ordered Mg0.5Zn0.5O (11-20) in R-3m, 7.4 Å film / HSE06@PBE / electron affinity 3.33 eV
ordered Cd0.2Hg0.8Se (100) in I-4m2, 4.4 Å film / PET-MAD-S 1.6 (machine-learned potential) / surface energy 0.20 J/m2
2H-tantalum(IV) sulfide in P6_3/mmc, substitutional N on the S site (NS), 1 in 16 / optB88-vdW (remark: doubtful: it includes the strain energy of another functional's geometry) / substitution energy 1.30 eV
Si2GeO6 in C222 / SevenNet-l3i5+D3(BJ) (machine-learned potential) (remark: doubtful: the cell and its end members may not have kept one structure) / energy of mixing from SiO2 and GeO2 in the P6222 structure 4.520 meV/atom
ordered Sn0.5Ge0.5O2 (001) in I4_1/a, 8.2 Å film / SevenNet-l3i5 (machine-learned potential) / surface energy 0.50 J/m2
ordered Ge0.4Si0.6 (110) in C2/m, 7.7 Å film, hydrogen-capped / PW91 (remark: doubtful: it includes the strain energy of another functional's geometry) / surface energy relative to the bulk and H2 molecules 0.247 J/m²
Sb7AsS12 in Pm / PET-MAD-S 1.6+D3(BJ) (machine-learned potential) / formation energy -0.36 eV/atom
3R-tungsten disulphide in R3m, two-dimensional crystal, 2 layers / optB88-vdW / hole mass (harmonic mean over directions) 0.885 m_e
NaLiNb2O6 in R3, neutral vacancy on the Li sublattice (VLi), 40-atom cell / HSEsol / calculated widest gap near the Fermi level 4.124 eV / calculated gap between filled and empty levels 0.000 eV / net spin moment of the cell 1 μB / largest spin moment on one atom 0.131 μB
PbSiC2 in P3m1 / DFT-PBE / lattice constant a 3.406 Å / lattice constant c 5.702 Å / density 7.515 g/cm³ / mean distance to the nearest neighbour 1.988 Å / shortest distance between two atoms 1.859 Å
Ta2CrSi6 in C222 / DFT-PBEsol / volume 13.5 Å³/atom
Bi4Sn3GeO14 in R-3m / DFT-PBE / volume 13.7 Å³/atom
rock-salt TiN in Fm-3m, (001) surface, 18.9 Å film / DFT-PBEsol / work function 2.99 eV [expt.: TiN (Fm-3m): work function 3.9 eV (device electrode)]
SiC (silicon carbide) in Cm / RPBE / density of states within about 0.2 eV of the Fermi level 0.209 states/eV per atom
SnSSe, neutral vacancy on the Sn sublattice (VSn) (next to 2 S and 4 Se) in a sheet, 27-atom cell / DFT (r2SCAN) (remark: doubtful) / ionization potential 6.11 eV
ordered Hf0.5Zr0.5O2 in P2_1 / DFT-PBE / formation energy -3.44 eV/atom